Computed values

According to r²SCAN+rVV10, CoCp(CO)2 adsorbed on Si0.5Ge0.5(100)-(2×1), with one Cl on each dimer atom (coverage 0.82 per nm², intact) (remark: one random arrangement of the alloy) has a shortest nonbonded Co···Cl distance between adsorbate Co and surface Cl of 3.53 angstrom.